Calculated properties

With DFT-HSE06, we obtain for the (001) surface of MnAlSi [I4mm] (ending in Si over Mn, from the bulk band edges) an electron affinity of 3.73 eV. Calculations on a S monovacancy in InScY₂S₆ [R3] (Wyckoff site 9b, x = 0.04, y = 0.68, z = 0.27) with DFT-HSE06 (remark: further charges may be stable) yield a transition level above valence band (+2/0) of 1.67 eV and a transition level below conduction band (+2/0) of 0.97 eV. Calculations on In on the Cd site in ZnCd₂Te₂Se [Cmc2₁] with DFT-HSE06 (remark: further charges may be stable) yield a transition level above valence band (+1/0) of 1.73 eV and a transition level below conduction band (+1/0) of 0.01 eV. Calculations on Sm on the Zr site in c-trizirconium tetranitride with r²SCAN with HSE06 band edges (remark: 4f levels left out) yield a transition level above valence band (0/-1) of 0.01 eV and a transition level below conduction band (0/-1) of 1.56 eV.